detailed balance with unit sticking on rev-vdW-DF2 predicts that the C₂H₂ adsorbate on Ru(101̄1) (remark: this method missed its lab check on binding energies) has a log10 of the desorption rate constant in s⁻¹ (200 °C) of -19.1, a log10 of the desorption rate constant in s⁻¹ (300 °C) of -12.9 and a log10 of the desorption rate constant in s⁻¹ (400 °C) of -8.5.
detailed balance with unit sticking on rev-vdW-DF2 gives the CH₄ adsorbate on Mo(111) (remark: this method missed its lab check on binding energies) a log10 of the desorption rate constant in s⁻¹ (200 °C) of 11.3, a log10 of the desorption rate constant in s⁻¹ (300 °C) of 11.5 and a log10 of the desorption rate constant in s⁻¹ (400 °C) of 11.6.
detailed balance with unit sticking on optB88-vdW//rev-vdW-DF2 gives MoOI on Si-terminated hexagonal MoSi₂(101̄1) (remark: the same calculation in rev-vdW-DF2 missed its lab check on binding energies) a log10 of the desorption rate constant in s⁻¹ (200 °C) of -40.2, a log10 of the desorption rate constant in s⁻¹ (300 °C) of -29.9 and a log10 of the desorption rate constant in s⁻¹ (400 °C) of -22.6.
detailed balance with unit sticking on r²SCAN+rVV10//rev-vdW-DF2 gives NiAl(110) slab, Al/Ni-terminated, with adsorbed atomic F (remark: the same calculation in rev-vdW-DF2 missed its lab check on binding energies) a log10 of the desorption rate constant in s⁻¹ (200 °C) of -35.2, a log10 of the desorption rate constant in s⁻¹ (300 °C) of -26.6 and a log10 of the desorption rate constant in s⁻¹ (400 °C) of -20.6.
detailed balance with unit sticking on rev-vdW-DF2 predicts that CoO adsorbed on Co(0001) (remark: this method missed its lab check on binding energies) has a log10 of the desorption rate constant in s⁻¹ (200 °C) of -31.0, a log10 of the desorption rate constant in s⁻¹ (300 °C) of -22.6 and a log10 of the desorption rate constant in s⁻¹ (400 °C) of -16.8.
detailed balance with unit sticking on rev-vdW-DF2 predicts that HCHO adsorbed on Si-terminated C54-TiSi2(111) (remark: this method missed its lab check on binding energies) has a log10 of the desorption rate constant in s⁻¹ (200 °C) of 1.9, a log10 of the desorption rate constant in s⁻¹ (300 °C) of 4.6 and a log10 of the desorption rate constant in s⁻¹ (400 °C) of 6.4.
detailed balance with unit sticking on optB88-vdW//rev-vdW-DF2 predicts that H2 adsorbed on Al-terminated Al3Ta(110) (remark: the same calculation in rev-vdW-DF2 missed its lab check on binding energies) has a log10 of the desorption rate constant in s⁻¹ (200 °C) of 11.5, a log10 of the desorption rate constant in s⁻¹ (300 °C) of 11.4 and a log10 of the desorption rate constant in s⁻¹ (400 °C) of 11.4.
detailed balance with unit sticking on r²SCAN+rVV10//rev-vdW-DF2 gives NH₃ surface species on a TaSi₂(101̄2) slab with silicon termination (remark: the same calculation in rev-vdW-DF2 missed its lab check on binding energies) a log10 of the desorption rate constant in s⁻¹ (200 °C) of 6.7, a log10 of the desorption rate constant in s⁻¹ (300 °C) of 8.2 and a log10 of the desorption rate constant in s⁻¹ (400 °C) of 9.3.
detailed balance with unit sticking on r²SCAN+rVV10//rev-vdW-DF2 gives a CH₃CH(CH₃)CH₃ adsorbate on γ-phase TiAl(110) with Al termination (remark: the same calculation in rev-vdW-DF2 missed its lab check on binding energies; the slab's lower magnetic state isn't used) a log10 of the desorption rate constant in s⁻¹ (200 °C) of 12.2, a log10 of the desorption rate constant in s⁻¹ (300 °C) of 12.6 and a log10 of the desorption rate constant in s⁻¹ (400 °C) of 12.8.
detailed balance with unit sticking on r²SCAN+rVV10//rev-vdW-DF2 gives Zn(C2H5)F adsorbed on Ir(111) (remark: the same calculation in rev-vdW-DF2 missed its lab check on binding energies; some starts fell apart, so it may be short-lived) a log10 of the desorption rate constant in s⁻¹ (200 °C) of -2.3, a log10 of the desorption rate constant in s⁻¹ (300 °C) of 0.8 and a log10 of the desorption rate constant in s⁻¹ (400 °C) of 3.0.
detailed balance with unit sticking on RPBE//rev-vdW-DF2 predicts that CH₃ on the Co/Si-terminated (100) surface of CoSi (remark: the same calculation in rev-vdW-DF2 missed its lab check on binding energies) has a log10 of the desorption rate constant in s⁻¹ (200 °C) of -1.1, a log10 of the desorption rate constant in s⁻¹ (300 °C) of 1.9 and a log10 of the desorption rate constant in s⁻¹ (400 °C) of 4.1.
detailed balance with unit sticking on r²SCAN+rVV10//rev-vdW-DF2 predicts that C₆H₆ surface species on a Mo₃Si(110) slab with silicon termination (remark: the same calculation in rev-vdW-DF2 missed its lab check on binding energies) has a log10 of the desorption rate constant in s⁻¹ (200 °C) of 9.6, a log10 of the desorption rate constant in s⁻¹ (300 °C) of 10.5 and a log10 of the desorption rate constant in s⁻¹ (400 °C) of 11.1.
detailed balance with unit sticking on optB88-vdW//rev-vdW-DF2 gives Ni(acac)2 adsorbed on Ni(111) (acac: acetylacetonate) (remark: the same calculation in rev-vdW-DF2 missed its lab check on binding energies) a log10 of the desorption rate constant in s⁻¹ (200 °C) of -2.7, a log10 of the desorption rate constant in s⁻¹ (300 °C) of 1.4 and a log10 of the desorption rate constant in s⁻¹ (400 °C) of 4.3.
detailed balance with unit sticking on r²SCAN+rVV10//rev-vdW-DF2 gives AlFI₂ on the Al/Rh-terminated (110) surface of RhAl (remark: the same calculation in rev-vdW-DF2 missed its lab check on binding energies; a bond is so stretched that an adsorbate may be little more than its pieces; some starts fell apart, so it may be short-lived) a log10 of the desorption rate constant in s⁻¹ (200 °C) of -19.4, a log10 of the desorption rate constant in s⁻¹ (300 °C) of -13.1 and a log10 of the desorption rate constant in s⁻¹ (400 °C) of -8.7.
detailed balance with unit sticking on optB88-vdW//rev-vdW-DF2 gives SiCl4 adsorbed on Si-terminated NbSi2(10-12) (remark: the same calculation in rev-vdW-DF2 missed its lab check on binding energies) a log10 of the desorption rate constant in s⁻¹ (200 °C) of 10.8, a log10 of the desorption rate constant in s⁻¹ (300 °C) of 11.6 and a log10 of the desorption rate constant in s⁻¹ (400 °C) of 12.1.
detailed balance with unit sticking on r²SCAN+rVV10//rev-vdW-DF2 predicts that CO on the N/Ti-terminated (100) surface of TiN (remark: the same calculation in rev-vdW-DF2 missed its lab check on binding energies) has a log10 of the desorption rate constant in s⁻¹ (200 °C) of 6.0, a log10 of the desorption rate constant in s⁻¹ (300 °C) of 7.6 and a log10 of the desorption rate constant in s⁻¹ (400 °C) of 8.7.
detailed balance with unit sticking on RPBE//rev-vdW-DF2 gives Al(N(CH₃)₂)F₂ adsorbate on RuAl(100) with Al termination (remark: the same calculation in rev-vdW-DF2 missed its lab check on binding energies) a log10 of the desorption rate constant in s⁻¹ (200 °C) of -1.3, a log10 of the desorption rate constant in s⁻¹ (300 °C) of 2.2 and a log10 of the desorption rate constant in s⁻¹ (400 °C) of 4.6.
detailed balance with unit sticking on r²SCAN+rVV10//rev-vdW-DF2 gives I2 on the Si-terminated IrSi(011) surface (axes b < a < c) (remark: the same calculation in rev-vdW-DF2 missed its lab check on binding energies; some starts fell apart, so it may be short-lived) a log10 of the desorption rate constant in s⁻¹ (200 °C) of 2.0, a log10 of the desorption rate constant in s⁻¹ (300 °C) of 4.3 and a log10 of the desorption rate constant in s⁻¹ (400 °C) of 5.9.
detailed balance with unit sticking on r²SCAN+rVV10//rev-vdW-DF2 predicts that Co(CO)4 adsorbed on Si-terminated CoSi2(111) (remark: the same calculation in rev-vdW-DF2 missed its lab check on binding energies) has a log10 of the desorption rate constant in s⁻¹ (200 °C) of -2.1, a log10 of the desorption rate constant in s⁻¹ (300 °C) of 1.6 and a log10 of the desorption rate constant in s⁻¹ (400 °C) of 4.2.
detailed balance with unit sticking on optB88-vdW//rev-vdW-DF2 gives HN(CH3)2 adsorbed on Al/Ir-terminated IrAl(110) (remark: the same calculation in rev-vdW-DF2 missed its lab check on binding energies) a log10 of the desorption rate constant in s⁻¹ (200 °C) of 4.4, a log10 of the desorption rate constant in s⁻¹ (300 °C) of 6.5 and a log10 of the desorption rate constant in s⁻¹ (400 °C) of 7.9.
detailed balance with unit sticking on optB88-vdW//rev-vdW-DF2 gives AlHCl₂ adsorbed on the Al-terminated θ-CuAl₂(001) surface (remark: the same calculation in rev-vdW-DF2 missed its lab check on binding energies) a log10 of the desorption rate constant in s⁻¹ (200 °C) of -1.2, a log10 of the desorption rate constant in s⁻¹ (300 °C) of 1.9 and a log10 of the desorption rate constant in s⁻¹ (400 °C) of 4.1.
detailed balance with unit sticking on r²SCAN+rVV10//rev-vdW-DF2 gives CH₃Cl on the Ru/Si-terminated CsCl-type RuSi(110) surface (remark: the same calculation in rev-vdW-DF2 missed its lab check on binding energies) a log10 of the desorption rate constant in s⁻¹ (200 °C) of 9.6, a log10 of the desorption rate constant in s⁻¹ (300 °C) of 10.5 and a log10 of the desorption rate constant in s⁻¹ (400 °C) of 11.1.
detailed balance with unit sticking on rev-vdW-DF2 gives adsorbed SiI₂ on the silicon-terminated (210) surface of TiSi (indexed with b < c < a) (remark: this method missed its lab check on binding energies; a bond is so stretched that an adsorbate may be little more than its pieces) a log10 of the desorption rate constant in s⁻¹ (200 °C) of -14.1, a log10 of the desorption rate constant in s⁻¹ (300 °C) of -8.7 and a log10 of the desorption rate constant in s⁻¹ (400 °C) of -4.9.
detailed balance with unit sticking on r²SCAN+rVV10//rev-vdW-DF2 predicts that SiClI₃ adsorbate on Si-terminated RhSi(011) with the MnP structure (lattice axes b < a < c) (remark: the same calculation in rev-vdW-DF2 missed its lab check on binding energies; some starts fell apart, so it may be short-lived) has a log10 of the desorption rate constant in s⁻¹ (200 °C) of 7.4, a log10 of the desorption rate constant in s⁻¹ (300 °C) of 9.0 and a log10 of the desorption rate constant in s⁻¹ (400 °C) of 10.0.
detailed balance with unit sticking on optB88-vdW//rev-vdW-DF2 gives SiCl2I2 adsorbed on Si-terminated ZrSi2(021) (axes c < a < b) (remark: the same calculation in rev-vdW-DF2 missed its lab check on binding energies) a log10 of the desorption rate constant in s⁻¹ (200 °C) of 8.5, a log10 of the desorption rate constant in s⁻¹ (300 °C) of 9.8 and a log10 of the desorption rate constant in s⁻¹ (400 °C) of 10.7.
detailed balance with unit sticking on optB88-vdW//rev-vdW-DF2 gives the CF₂O adsorbate on Rh(211) (remark: the same calculation in rev-vdW-DF2 missed its lab check on binding energies; some starts fell apart, so it may be short-lived) a log10 of the desorption rate constant in s⁻¹ (200 °C) of 7.9, a log10 of the desorption rate constant in s⁻¹ (300 °C) of 9.5 and a log10 of the desorption rate constant in s⁻¹ (400 °C) of 10.6.
detailed balance with unit sticking on rev-vdW-DF2 predicts that HCl on Si-terminated tetragonal WSi₂(112) (remark: this method missed its lab check on binding energies) has a log10 of the desorption rate constant in s⁻¹ (200 °C) of 11.5, a log10 of the desorption rate constant in s⁻¹ (300 °C) of 11.9 and a log10 of the desorption rate constant in s⁻¹ (400 °C) of 12.1.
detailed balance with unit sticking on optB88-vdW//rev-vdW-DF2 predicts that Al(CH3CH(CH2)CH3)I2 adsorbed on Al-terminated Al3Ti(110) (remark: the same calculation in rev-vdW-DF2 missed its lab check on binding energies; an adsorbate has partly split; some starts fell apart, so it may be short-lived) has a log10 of the desorption rate constant in s⁻¹ (200 °C) of -4.3, a log10 of the desorption rate constant in s⁻¹ (300 °C) of -0.4 and a log10 of the desorption rate constant in s⁻¹ (400 °C) of 2.3.
detailed balance with unit sticking on rev-vdW-DF2 gives AlBrCl₂ on the Al/Sc-terminated (111) surface of Al₃Sc (remark: this method missed its lab check on binding energies) a log10 of the desorption rate constant in s⁻¹ (200 °C) of -3.7, a log10 of the desorption rate constant in s⁻¹ (300 °C) of -0.2 and a log10 of the desorption rate constant in s⁻¹ (400 °C) of 2.2.
detailed balance with unit sticking on RPBE//rev-vdW-DF2 predicts that adsorbed SiH₃CH₂CHCH₂ on Ni–Si-terminated NiSi(010) (lattice constants ordered b < a < c) (remark: the same calculation in rev-vdW-DF2 missed its lab check on binding energies) has a log10 of the desorption rate constant in s⁻¹ (200 °C) of 5.3, a log10 of the desorption rate constant in s⁻¹ (300 °C) of 7.9 and a log10 of the desorption rate constant in s⁻¹ (400 °C) of 9.7.